DFT results

In2SbP (space group P-4m2) was studied in r²SCANh (remark: doubtful: it includes the strain energy of another functional's geometry), where its mixing energy relative to InP and InSb in the F-43m structure equals 57.74 meV atom⁻¹. beta-AgAlO$_2$ (-3.6% biaxial strain in the (001) plane, other dimensions held) was studied in r2SCAN, where its static relative permittivity equals 7.9. Within HSE06+D3(BJ), Ga$_4$BrCl$_3$ (space group No. 8) (remark: doubtful: it relaxed to a cell whose proportions differ from the given one's by over 8%) is found to have an electron band mass of 0.19 m_0. ScZrRuAu (space group No. 99) was studied in vdW-DF3-opt2 (remark: doubtful), where its average Fermi velocity equals 3.592 10⁵ m/s.